* Zr4ZnSi in P4/mcc, tetragonal, (211) surface: r²SCAN γ_surf 1.83 J/m²
* Ni6InTe2 in I4mm, tetragonal: r2SCAN+rVV10 (remark: the magnetic order is undecided) largest atom-resolved magnetic moment 0.25 μB, saturation magnetisation μ_0M_s 0.00 T, abs(P(E_F)) 0.00 %, energy by which FM order is favored over the best competing order 0.0 meV per magnetic atom